DFT-r2SCAN run on Sr2MgPt3Al4 [P-4m2] finished: electronic DOS at the Fermi energy = 0.57 per eV per atom
DFT-r2SCAN run on MnRh14Ir [No. 123] finished: electronic DOS at the Fermi energy = 1.08 per eV per atom
DFT-r2SCAN run on HfRhAu2 [No. 129] finished: electronic DOS at the Fermi energy = 0.45 per eV per atom
DFT-r2SCAN run on La5SnSi2 [No. 140] finished: electronic DOS at the Fermi energy = 0.77 per eV per atom